First-principles data

Ba₂TiMnSb₄ [I4̄m2] | MACE-MPA-0 (machine-learned potential) | volume: 31.0 Å³/atom
Tm₂NiIn₈ [P4/mmm] | DFT-PBE | lattice constant a: 4.612 Å | lattice constant c: 12.05 Å
HfGeO₄ (hafnium germanate) [Pc] | DFT-PBEsol | mean distance from the Ge site to its 7 nearest neighbours: 2.091 Å
In₃Ga₂AlP₆ [Cm] | DFT (LDA) | formation energy: -0.34 eV/atom